crystal & symmetry & theory & strongest IR peak position [cm^-1] & integrated IR intensity (strongest peak) [km/mol] & total integrated IR intensity [km/mol] & highest polar longitudinal optical phonon frequency [cm^-1] \\
\hline
calcium ruthenium oxide (Ca6RuO8) & No. 225 & PBEsol+U & 334 & 4374 & 10219 & 583 \\